At the ensemble Monte Carlo (on r²SCAN's valleys corrected by HSE06) level, cubic ordered Hg0.25Cd0.75S (P-43m, #215) shows a mean velocity of electrons over their first 50 nm at 100 kV/cm of 2.76 10⁷ cm/s and a drift velocity of electrons at 100 kV/cm of 1.43 10⁷ cm/s.
At the ensemble Monte Carlo (on r²SCAN's valleys corrected by HSE06) level, orthorhombic ordered Mg0.4Cd0.2Zn0.4Se (Imm2, #44) shows a mean velocity of electrons over their first 50 nm at 100 kV/cm of 2.73 10⁷ cm/s and a drift velocity of electrons at 100 kV/cm of 1.22 10⁷ cm/s.
According to ensemble Monte Carlo (on r²SCAN's valleys corrected by HSE06, with an input set by hand), CuIn5S8 (F-43m) (bands: hse06, direction: fastest, kelvin: 300, field: 100, length: 50, mass: 0.19, screening: 0.084) (remark: with an input chosen by hand) has a mean velocity of electrons over their first 50 nm at 100 kV/cm of 1.58 10⁷ cm/s and an electron mobility along the field by Monte Carlo of 300 cm²/(V s).
According to ensemble Monte Carlo (on r²SCAN's valleys corrected by HSE06, with an input set by hand), monoclinic AgGaSe3Zn (Cm, #8) (bands: hse06, direction: fastest, kelvin: 300, field: 100, length: 50, height: 0.56) (remark: with an input chosen by hand) has a mean velocity of electrons over their first 50 nm at 100 kV/cm of 4.06 10⁷ cm/s and an electron mobility along the field by Monte Carlo of 1500 cm²/(V s).
According to ensemble Monte Carlo (on r²SCAN's valleys corrected by HSE06), orthorhombic BaO3Zn2 (Cmc21, #36) (bands: hse06, direction: fastest, kelvin: 300, field: 100, length: 50) (remark: with imaginary phonons left out) has a mean velocity of electrons over their first 50 nm at 100 kV/cm of 0.80 10⁷ cm/s and an electron mobility along the field by Monte Carlo of 120 cm²/(V s).
At the ensemble Monte Carlo (on r²SCAN's valleys corrected by HSE06) level, tetragonal CdIn2Se4 (P-42m, #111) shows a mean velocity of electrons over their first 50 nm at 100 kV/cm of 2.96 10⁷ cm/s and a drift velocity of electrons at 100 kV/cm of 0.80 10⁷ cm/s.
At the ensemble Monte Carlo (on r²SCAN's valleys corrected by HSE06, with an input set by hand) level, trigonal GeInO3 (P-31m, #162) (bands: hse06, direction: fastest, kelvin: 300, field: 100, length: 50, height: 0.43) (remark: with an input chosen by hand) shows a mean velocity of electrons over their first 50 nm at 100 kV/cm of 1.59 10⁷ cm/s and an electron mobility along the field by Monte Carlo of 340 cm²/(V s).